[r²SCAN] Ba2AgGe2Si (Fmmm): reflectivity at 450 nm = 39 %, reflectivity at 550 nm = 44 %, reflectivity at 633 nm = 42 %, reflectivity at 650 nm = 42 %
[r²SCAN] Ni4Ca2GeSi3 (P-4m2, #115): unscreened intraband plasma energy = 5.05 eV, minimum Drude plasma frequency over polarization directions = 3.69 eV, lowest plasmon excitation energy = 16.48 eV, plasmonic quality factor −ε_1/ε_2 at 633 nm = 0.80, total solar absorptance of an opaque surface = 35 %, visible transmittance T_vis at a film thickness of 10 nm = 41 %
[r²SCAN] Sr2MnS3 (Pnma): minimum manganese–sulfur bond distance d_min = 2.37 Å, minimum strontium–sulfur bond distance d_min = 2.95 Å
[r²SCAN] Ca2SF2 (P-3m1, #164): bandgap pressure coefficient α_P = 27.4 meV/GPa, theoretical band gap volume deformation potential = -1.99 eV, theoretical change in the smallest direct energy gap per unit volumetric strain = -2.03 eV, bulk modulus B = 72.6 GPa
[r²SCAN] Sc5SnGe2 (I4/mcm): μ_0M = 0.064 T, spin polarization at E_F = 65 %
[r²SCAN] ordered Zr0.25Ti0.75Au (P4mm, #99): number of electrons in occupied 4d states per Zr atom = 3.2, occupied Zr 4d band centre relative to E_F = -2.12 eV, number of electrons in occupied 3d states per Ti atom = 2.9, occupied Ti 3d band centre relative to E_F = -1.47 eV, number of electrons in occupied 5d states per Au atom = 9.6, occupied Au 5d band centre relative to E_F = -5.15 eV
[r²SCAN] Er2Mg3Ru (P4/mmm): optical dielectric constant (real part, 633 nm) = -12, imaginary dielectric function ε_2(633 nm) = 22
[r²SCAN] Al4Hf3C6 (R-3m, #166): unscreened intraband plasma energy = 2.70 eV, minimum Drude plasma frequency over polarization directions = 0.85 eV, lowest plasmon excitation energy = 20.74 eV, total solar absorptance of an opaque surface = 63 %, visible transmittance T_vis at a film thickness of 10 nm = 56 %, bandwidth of hyperbolic dispersion = 0.18 eV
[r²SCAN+rVV10 shifted to the HSE06 gap] C8H5ClN2O6 (P-1, #2): energy at which direct absorption first reaches 1 per micrometre = 3.89 eV, theoretical absorption edge offset above E_g = 0.02 eV, energy at which direct absorption first reaches 10 per micrometre = 3.96 eV, direct contribution to the absorption coefficient at 589 nm = 0.00 per μm, η_max of an ideal 0.5 μm thick solar cell (direct transitions only) = 0.1 %
[r²SCAN shifted to the HSE06 gap] PuPbAgO5 (C2/c, #15): refractive index n at 23° from [100] (λ = 589 nm) = 2.57, n (λ = 589 nm, E at 47° to c) = 3.22, b-axis refractive index at 589 nm = 3.25
[r²SCAN] NiLa3SiS7 (P1, #1): number of electrons in occupied 3p states per S atom = 4.7, DOS-weighted average of E − E_VBM over occupied S 3p states = -3.24 eV
[r²SCAN] Ba6PdCu (P-31c): mean atomic volume = 52 A^3/atom
[r²SCAN] La2Pt3SnGe4 (P-4m2): reflectivity at 450 nm = 49 %, reflectivity at 550 nm = 51 %, reflectivity at 633 nm = 53 %, reflectivity at 650 nm = 52 %
[HSE06] ordered FeTe0.75S0.25 (P4mm, #99): theoretical minimum direct energy gap = 1.01 eV, theoretical band gap with SOC = 1.00 eV
[r²SCAN] Zn3Ga12Al (P-1): mean atomic volume = 17 A^3/atom
[r²SCAN] Ga2Ag4Mg3 (C2/m, #12): 4d-projected local density of states at the Fermi level per eV per silver atom = 0.033, 4s-projected local density of states at the Fermi level per eV per gallium atom = 0.059, 4p-projected local density of states at the Fermi level per eV per gallium atom = 0.35
[HSE06] GaBiSr2Se5 (Cmc21, #36): theoretical bandgap energy = 1.7 eV
[r²SCAN+rVV10 shifted to the HSE06 gap] SnRb2Te2S (P-1, #2): theoretical absorption edge offset above E_g = 0.25 eV, energy at which direct absorption first reaches 10 per micrometre = 2.86 eV, direct contribution to the absorption coefficient at 589 nm = 0.00 per μm, η_max of an ideal 0.5 μm thick solar cell (direct transitions only) = 9.4 %
[r²SCAN] Zr2MgN3 (Pnma, #62): stiffness matrix element C44 = 162 GPa, stiffness matrix element C55 = 165 GPa, stiffness matrix element C66 = 167 GPa
[HSE06] Cs2AsH (Cmcm): theoretical minimum direct energy gap = 1.65 eV, theoretical band gap with SOC = 1.60 eV
[HSE06] SrFe2O7B2 (R32, #155): magnitude of the largest Fe magnetic moment within atomic spheres = 3.72 μ_B
[r²SCAN+rVV10] Ga2BaSiSe6 (P1, #1): bulk modulus = 35 GPa
[r²SCAN] Ga2Y2Te (R-3m, #166): optical dielectric constant (real part, 633 nm) = 11, imaginary dielectric function ε_2(633 nm) = 17
[r²SCAN] Al2SrH8 (C2/m, #12): Al quadrupolar coupling constant C_Q (absolute value) = 2.42 MHz, highest-frequency Al NQR line = 0.708 MHz